W2HfMg3Li2O12 (space group R3, no. 146)
functional: r2SCAN+U, an upper bound
depth of the polar well: 8.5 meV per atom
barrier to reversing the polarisation: 33.3 meV per atom

GeWO5 (space group P4/n)
functional: r2SCAN+U+rVV10
net moment: 0.0 μB per atom

SnCuBaKSe4 (space group I222, no. 23)
functional: r2SCAN meta-GGA
net moment: 0.0 μB per atom

Ru7Ta6(001) slab (space group P-1, no. 2), slab: large
functional: RPBE
adsorption energy of H by RPBE: -0.29 eV

Ga2Ti5O3 (space group P3m1)
functional: r2SCAN meta-GGA
net moment: 0.0 μB per atom

CuAlSi2P4 (space group I-4), neutral Cu vacancy, Cu-rich
functional: r2SCAN meta-GGA
defect formation energy: 1.9 eV

V7NbAlGd7O32(010) slab (space group Cm, no. 8)
functional: r2SCAN meta-GGA
surface energy: 0.7 J/m²

PdGaSn (space group F-43m), (110) surface
functional: DFT (PBEsol)
surface energy: 0.9 J/m²